NaMoBr4 [I4_1md, tetragonal] by HSE06 => computed E_g (direct) 2.54 eV
WSeBr4 [I4, tetragonal] by HSE06 => computed E_g (direct) 2.18 eV
antifluorite Li2O, spin-paired calculation by r2SCAN => computed E_g (direct) 6.14 eV
CaCo(TeO3)2 [P2_1/c, monoclinic] by PBE+U => computed E_g (direct) 2.31 eV
Li4SiSe4 [I-42m, tetragonal] by HSE06 => computed E_g (direct) 4.09 eV
perovskite YGaO3 by HSE06 => computed E_g (direct) 5.82 eV
ZrSe2S [Pnma] by HSE06 => computed E_g (direct) 1.62 eV
wurtzite-derived Mg2SbN3 by HSE06 => computed E_g (direct) 2.77 eV, density ρ 4.38 g/cm³, formation energy with respect to competing phases 43 meV per atom